DFT results

Crystal; Symmetry; Theory; Remark; Bulk modulus K [GPa]
LuZrGe; P4/nmm; DFT (PBEsol); -; 93
Zr2Ir3In2; R-3m; PET-OMat-S (machine-learned potential); -; 140
In4SiO8; C2/m; DFT (PBEsol); -; 72
SrAlGa4; P6/mmm; PET-OMAD-S (machine-learned potential); -; 49
Sc2YGaN4; R3m; DFT (PBEsol); -; 200
La3Zn3SiGe2; R32; DFT (PBEsol); -; 79
ordered LaAlSe0.5S1.5; Cm; PET-OMat-S+D3(BJ) (machine-learned potential); -; 68
SnP3; R-3m; DFT (PBEsol); -; 51
NbRu3RhAl3; Amm2; MACE-MPA-0 (machine-learned potential); -; 230
RbKAgNbO4; I-4; DFT (PBEsol); -; 45
HfPdSi; P-6m2; DFT (PBEsol); -; 177
Cd2ZnS2Te; Imm2; PET-OMAD-S (machine-learned potential); -; 56
Ba2AgP; R-3m; DFT (PBEsol); -; 24
CaPd2Pt2Ag; Imm2; SevenNet-0 (machine-learned potential); -; 131
ordered In0.5Al0.5S0.25Se0.75; Cm; DFT-LDA; -; 30
B3P2Bi; P3m1; DFT (PBEsol); -; 128
CsRb2SbF6; R3; DFT (PBEsol); -; 20
Ca2SnSe3; P-3m1; MACE-MPA-0 (machine-learned potential); -; 48
B3Al2P4As; R3m; PET-MAD-S 1.6 (machine-learned potential); -; 108
BaSrFe2N6; Fm-3m; r2SCAN meta-GGA; doubtful; 129
Y2IrSi; Amm2; PET-OMAD-S (machine-learned potential); -; 95
NbGaN2; P3m1; PET-MAD-S 1.6 (machine-learned potential); -; 214
Ti2RhAl3; P3m1; HSE06 hybrid DFT; -; 117
AuCdI3; C2/m; rVV10; -; 23